First-principles data

Task: estimate the DFT (r2SCAN) result for BaCaSnO4 (Cmcm) (in the BaSrSnO4 lattice).
Answer: lowest q = 0 optical phonon frequency ν_opt (minus sign if imaginary) -155.2 cm^-1

Q: What does r2SCAN+D3(BJ) give for Y2CBr2 (R-3m) (applied [11-20]–[0001] shear of +3.6%)?
A: The lowest q = 0 optical phonon frequency ν_opt (minus sign if imaginary) is 77.65 cm^-1.

Task: estimate the r2SCAN+D3(BJ) result for gray selenium.
Answer: lowest q = 0 optical phonon frequency ν_opt (minus sign if imaginary) 106.4 cm^-1, mean phonon thermal conductivity κ_ph at a temperature of 300 K 2.139 W/m-K, basal-plane (⊥ c) lattice thermal conductivity at T = 300 K 0.879 W/m-K, lattice thermal conductivity in the c direction at 300 K 4.659 W/m-K and average κ_L at 300 K (isotopically pure) 2.179 W/m-K
Measurements on Se (P3121) find a thermal conductivity of 2 W/(m K) (298 K), a thermal conductivity of 1.37 W/(m K) (gray (trigonal), in the basal plane, 273 K) and a thermal conductivity of 4.52 W/(m K) (gray, along c, 300 K).

Task: estimate the hybrid DFT (HSE06) result for Heusler ScCu2In (Fm-3m) (+2% biaxial (001) strain at constant perpendicular cell length).
Answer: lowest q = 0 optical phonon frequency ν_opt (minus sign if imaginary) 106.2 cm^-1

Task: estimate the hybrid DFT (HSE06) result for Al2PAsO8 (Cmmm) (applied [001]–[100] shear of +2.4%).
Answer: lowest q = 0 optical phonon frequency ν_opt (minus sign if imaginary) 193.5 cm^-1

Q: What does MACE-MPA-0 (machine-learned potential) give for TaRu2Al (I-4m2)?
A: The lowest q = 0 optical phonon frequency ν_opt (minus sign if imaginary) is 91.53 cm^-1.

Task: estimate the MACE-MPA-0 (machine-learned potential) result for RhCu2Al4 (I4/mmm).
Answer: lowest q = 0 optical phonon frequency ν_opt (minus sign if imaginary) 51.01 cm^-1

Q: What does MACE-MPA-0 (machine-learned potential) give for LiBa4AuC2O10 (I-42m)?
A: The lowest q = 0 optical phonon frequency ν_opt (minus sign if imaginary) is 18.61 cm^-1.

Task: estimate the PET-OMat-S (machine-learned potential) result for Fe3Al2Pb (P-3m1).
Answer: lowest q = 0 optical phonon frequency ν_opt (minus sign if imaginary) 133.3 cm^-1

Task: estimate the DFT-PBEsol result for In2Al2PAs3 (Cm).
Answer: lowest q = 0 optical phonon frequency ν_opt (minus sign if imaginary) 41.43 cm^-1

Task: estimate the MACE-MPA-0 (machine-learned potential) result for Sn2Ge2SSe3 (R3m).
Answer: lowest q = 0 optical phonon frequency ν_opt (minus sign if imaginary) 41.01 cm^-1

Q: What does DFT-PBEsol give for CuAl2-type Ta2Ni (+1% equibiaxial strain in (100))?
A: The lowest q = 0 optical phonon frequency ν_opt (minus sign if imaginary) is 76.36 cm^-1.